Simulation summary

Task: estimate the DFT-r2SCAN result for RbAgC2 [P4/mmm].
Answer: calculated E_g^dir 2.95 eV